First-principles data

| Formula | Space group | System | Method | Result |
|---|---|---|---|---|
| orthorhombic TiTh2N4 | Cmce, no. 64 | - | r2SCAN meta-GGA | incompressibility 205 GPa |
| trigonal Sn2Sc9N8 | P-3m1, no. 164 | (0001) surface plane | r2SCAN meta-GGA | specific surface energy 0.7 J/m2 |
| La6Ni2Bi | Immm | (010) surface, no spin | r2SCAN meta-GGA | WF 2.7 eV |
| triclinic AuPt7Cu6Ca2O24 | P-1, no. 2 | - | HSE06 hybrid DFT | crystal density 9.52 g/cc; E_compound − E_competing phases 88 meV per atom |